Simulation summary

When Mg substituting for Li in lithium triniobate in Cm (on 1 of 4 sublattice sites) is calculated with PBEsol (remark: doubtful: the moment doesn't fit the electron count, so bands are partly filled on this k-mesh), the total magnetic moment per cell is 0.505 Bohr magnetons and the max. atomic spin moment ms is 0.095 Bohr magnetons.

When Se substituting for I in BaTeI in C2/m (1 in 10) is calculated with r2SCAN (remark: doubtful), the total magnetic moment per cell is 0.500 Bohr magnetons and the max. atomic spin moment ms is 0.044 Bohr magnetons.

We ran PBEsol on V substituting for Ti (5-fold site) in TiO2(B) in C2/m (1 in 12) and found that its total magnetic moment per cell is 1 Bohr magnetons and its max. atomic spin moment ms is 0.646 Bohr magnetons.

We ran r²SCAN+rVV10 on a neutral O vacancy (next to 1 Mn and 1 Ti) in Ba3Ti2MnO9 in P-3m1 (30-atom simulation cell) and found that its total magnetic moment per cell is 8 Bohr magnetons and its max. atomic spin moment ms is 3.319 Bohr magnetons.

When Sn substituting for Te in beryllium telluride in F-43m (on 1 of 27 sublattice sites) is calculated with r²SCAN+D3(BJ)-ATM, the total magnetic moment per cell is 2 Bohr magnetons and the max. atomic spin moment ms is 0.330 Bohr magnetons.

When In substituting for Pt in Sr3CuPtO6 in C2/c (on 1 of 4 sublattice sites) is calculated with PBEsol (remark: not the ground state), the total magnetic moment per cell is 3 Bohr magnetons and the max. atomic spin moment ms is 0.459 Bohr magnetons.

When N substituting for O (next to 1 Ge, 1 Hf and 1 Sn) in HfSnGe2O8 in C2/m (on 1 of 24 sublattice sites) is calculated with PBEsol, the total magnetic moment per cell is 1 Bohr magnetons and the max. atomic spin moment ms is 0.591 Bohr magnetons.

We ran mBEEF on Sb substituting for Se (next to 3 Cd and 1 Mg) in ordered Mg0.125Cd0.75Zn0.125Se in I-4m2 (on 1 of 16 sublattice sites) (remark: doubtful) and found that its total magnetic moment per cell is 1 Bohr magnetons and its max. atomic spin moment ms is 0.250 Bohr magnetons.